According to r2SCAN, Ca2LaGa4 (Immm) has a mean Bader basin volume (Ca) of 16.2 Å³, a mean Bader basin volume (La) of 24.3 Å³ and a mean Bader basin volume (Ga) of 30.2 Å³. According to r2SCAN, Zr2Pd3Au (P4mm) has a states at Fermi level with spin-orbit coupling of 0.30 per eV per atom.